Calculated properties

Within PBEsol on HSE06 geometries, the (C_N–C_N) defect complex in AlN (charge +3, spin 1/2, about Cs symmetry) is found to have a total aluminum spin population of 0.27 electrons, a total carbon spin population of 0.58 electrons and a total nitrogen spin population of 0.15 electrons. The (Ga_Al–N_O) defect complex in alpha-Al2O3 (R-3c, No. 167) (charge +2, spin 1/2, about C1 symmetry) was studied in PBEsol on HSE06 geometries, where its total aluminum spin population equals 0.03 electrons, its total gallium spin population equals 0.01 electrons, its total nitrogen spin population equals 0.63 electrons and its total oxygen spin population equals 0.34 electrons.